Compound; Symmetry; Case; Method; Remark; Result
clean RuAl(110); -; Cl atom (bonded to Al and 2 Ru of the surface) of reacted SiHCl3 (split into Cl2Si (on Ru), H (on Ru) and Cl (on Al and Ru)), adsorbate coverage of 1.00 per nm²; r2SCAN on r2SCAN+rVV10 geometries; other products may be lower; "Bader effective charge of chlorine in the ground state -0.60 e; net Bader charge of the core-ionized chlorine atom, core-hole charge included -0.10 e; increase in the adsorbate's Bader electron population with the core hole (an overestimate of the charge transfer) 0.57"
amorphous SiO2 surface with OH at an areal density of 4.1 nm⁻²; -; "Cl atom (in AlCl2; bonded to Al; accepting 2 H bonds from O) of the adsorbed product of the step O-H* + AlCl3 → O-AlCl2* + HCl, adsorbate coverage of 0.69 per nm²"; r2SCAN on r2SCAN+rVV10 geometries; "one small patch, and a learned potential made the glass; the surface is metastable, as it has a lower form; the product may have lower forms"; "Bader effective charge of chlorine in the ground state -0.79 e; net Bader charge of the core-ionized chlorine atom, core-hole charge included 0.03 e; increase in the adsorbate's Bader electron population with the core hole (an overestimate of the charge transfer) 0.12"
Si(111), with one Cl on each top Si atom; -; "surface Cl atom (bonded to In of the adsorbate; 2.9 Å above the adsorbate-free surface's top heavy atom) beside reacted InMe3 (split into C2H6ClIn (with Cl from the slab, with no bond to the surface) and CH3 (on Si)), coverage 0.87 per nm²"; r2SCAN on r2SCAN+rVV10 geometries; other products may be lower; "Bader effective charge of chlorine in the ground state -0.66 e; net Bader charge of the core-ionized chlorine atom, core-hole charge included 0.07 e"
clean β-Si3N4(0001) surface; -; "Cl atom (bonded to Si, and to Si of the surface; Cl-Si 2.20 Å, Cl-surface Si 2.26 Å; one of 2 alike) of intact adsorbed SiCl4, adsorbate coverage of 0.67 per nm²"; r2SCAN on r2SCAN+rVV10 geometries; "the surface is metastable, as it has a lower form; at best metastable, as a reacted form is lower"; "Bader effective charge of chlorine in the ground state -0.74 e; net Bader charge of the core-ionized chlorine atom, core-hole charge included -0.06 e; increase in the adsorbate's Bader electron population with the core hole (an overestimate of the charge transfer) 0.26; range of initial-state Cl 2p3/2 core-level shifts among like atoms (max − min) 0.19 eV"
clean Ru(0001); -; "Cl atom (bonded to Hf, and to Ru of the surface; one of 3 alike) of intact adsorbed HfCl4, adsorbate coverage of 0.99 per nm²"; r2SCAN on r2SCAN+rVV10 geometries; -; "Bader effective charge of chlorine in the ground state -0.59 e; net Bader charge of the core-ionized chlorine atom, core-hole charge included -0.03 e; increase in the adsorbate's Bader electron population with the core hole (an overestimate of the charge transfer) 0.58; range of initial-state Cl 2p3/2 core-level shifts among like atoms (max − min) 0.21 eV"
hydroxylated α-Al2O3 (0001) facet with bridge-bonded OH at a surface concentration of 15.3/nm²; -; "Cl atom (in ClHSi; bonded to Si) of the adsorbed product of the step O-H* + O-SiHCl2* → (O)2SiHCl* + HCl (earlier: SiHCl3 binds at O-H and loses Cl as HCl), adsorbate coverage of 0.73 per nm²"; r2SCAN on r2SCAN+rVV10 geometries; the product may have lower forms; "Bader effective charge of chlorine in the ground state -0.79 e; net Bader charge of the core-ionized chlorine atom, core-hole charge included 0.01 e; increase in the adsorbate's Bader electron population with the core hole (an overestimate of the charge transfer) 0.17"
NiSi(010) (clean surface, Pnma indexing, b = shortest axis); -; "Cl atom (in ClSi; bonded to Si) of reacted SiCl2 (split into ClSi (on Ni and Si) and Cl (on Si)), adsorbate coverage of 0.89 per nm²"; r2SCAN on r2SCAN+rVV10 geometries; "the thin slab distorts; the surface is metastable, as it has a lower form; other products may be lower"; "Bader effective charge of chlorine in the ground state -0.74 e; net Bader charge of the core-ionized chlorine atom, core-hole charge included -0.07 e; increase in the adsorbate's Bader electron population with the core hole (an overestimate of the charge transfer) 0.86"
bare W(110); -; "Cl atom (in Cl2HSi; bonded to Si, and to W of the surface) of reacted SiHCl3 (split into Cl2HSi (on W) and Cl (on W)), coverage 0.88 per nm²"; r2SCAN on r2SCAN+rVV10 geometries; other products may be lower; "Bader effective charge of chlorine in the ground state -0.70 e; net Bader charge of the core-ionized chlorine atom, core-hole charge included -0.09 e; increase in the adsorbate's Bader electron population with the core hole (an overestimate of the charge transfer) 0.65"
iridium (Ir); Fm-3m; point defect Cl(i), energetically preferred site, Cl with 4 neighboring Ir; r2SCAN; -; "Cl Bader charge -0.28 e; QTAIM atomic basin volume of Cl 10.4 Å3"
clean Cu(111); -; Cl atom (bonded to Al) of intact adsorbed AlCl, adsorbate coverage of 1.14 per nm²; r2SCAN on r2SCAN+rVV10 geometries; -; "Bader effective charge of chlorine in the ground state -0.80 e; net Bader charge of the core-ionized chlorine atom, core-hole charge included -0.08 e; increase in the adsorbate's Bader electron population with the core hole (an overestimate of the charge transfer) 0.83"
clean Mo(110); -; "Cl atom (in Cl3Ta; bonded to Ta) of reacted TaCl5 (split into Cl3Ta (on Mo) and 2 × Cl (on Mo)), adsorbate coverage of 0.89 per nm²"; r2SCAN on r2SCAN+rVV10 geometries; other products may be lower; Bader effective charge of chlorine in the ground state -0.58 e
AlN(0001) slab with a mixed top termination of 75% Al–NH2 and 25% Al–NH3; -; "Cl atom (bonded to Al of the surface; accepting 4 H bonds from N) of reacted SiCl4 (split into Cl3H2NSi (with NH2 from the slab, with no bond to the surface) and Cl (on Al)), adsorbate coverage of 1.00 per nm²"; r2SCAN on r2SCAN+rVV10 geometries; "the slab has an unscreened polarization field; other products may be lower"; "Bader effective charge of chlorine in the ground state -0.81 e; net Bader charge of the core-ionized chlorine atom, core-hole charge included -0.04 e; increase in the adsorbate's Bader electron population with the core hole (an overestimate of the charge transfer) 0.18"
bare a-InGaZnO4; -; Cl atom (bonded to O and Zn of the surface) of reacted Cl2 (split into Cl (on Zn) and Cl (on O and Zn)), adsorbate coverage of 0.86 per nm²; r2SCAN on r2SCAN+rVV10 geometries; "one small patch, and a learned potential made the glass; other products may be lower"; Bader effective charge of chlorine in the ground state 0.17 e
clean InP(110); -; "Cl atom (in Cl3Hf; bonded to Hf; Cl-Hf 2.34 Å; one of 2 alike) of the adsorbed product of the step HfCl4 → HfCl3* + Cl*, adsorbate coverage of 0.68 per nm²"; r2SCAN on r2SCAN+rVV10 geometries; the product may have lower forms; "Bader effective charge of chlorine in the ground state -0.61 e; net Bader charge of the core-ionized chlorine atom, core-hole charge included 0.05 e; increase in the adsorbate's Bader electron population with the core hole (an overestimate of the charge transfer) 0.28"
pristine CoSi2(111) terminated by a complete Si–Co–Si triple layer; -; "Cl atom (bonded to Ti; Cl-Ti 2.24 Å) of intact adsorbed TiCl4, adsorbate coverage of 0.91 per nm²"; r2SCAN on r2SCAN+rVV10 geometries; at best metastable, as a reacted form is lower; "Bader effective charge of chlorine in the ground state -0.56 e; net Bader charge of the core-ionized chlorine atom, core-hole charge included 0.02 e; increase in the adsorbate's Bader electron population with the core hole (an overestimate of the charge transfer) 0.62"
amorphous HfO2 surface with OH at an areal density of 6.7 nm⁻²; -; "Cl atom (bonded to Zr; accepting 2 H bonds from O) of intact adsorbed ZrCl4, adsorbate coverage of 0.84 per nm²"; r2SCAN on r2SCAN+rVV10 geometries; "one small patch, and a learned potential made the glass; a bond of the surface opens"; "Bader effective charge of chlorine in the ground state -0.68 e; net Bader charge of the core-ionized chlorine atom, core-hole charge included 0.04 e; increase in the adsorbate's Bader electron population with the core hole (an overestimate of the charge transfer) 0.20"
clean m-ZrO2(-111); -; Cl atom (bonded to 2 Zr of the surface) of reacted Si2Cl6 (split into Cl4Si2 (on O and Zr) and 2 × Cl (on Zr)), adsorbate coverage of 0.75 per nm²; r2SCAN on r2SCAN+rVV10 geometries; other products may be lower; "Bader effective charge of chlorine in the ground state -0.71 e; net Bader charge of the core-ionized chlorine atom, core-hole charge included 0.01 e; increase in the adsorbate's Bader electron population with the core hole (an overestimate of the charge transfer) 0.22"
clean TiN(100); -; "Cl atom (bonded to Ti of the surface; one of 2 alike) of the adsorbed product of the step HfCl3* → HfCl2* + Cl* (earlier: HfCl4 dissociates at its bond to Cl), adsorbate coverage of 0.86 per nm²"; r2SCAN on r2SCAN+rVV10 geometries; the product may have lower forms; "Bader effective charge of chlorine in the ground state -0.67 e; net Bader charge of the core-ionized chlorine atom, core-hole charge included -0.01 e; increase in the adsorbate's Bader electron population with the core hole (an overestimate of the charge transfer) 0.50"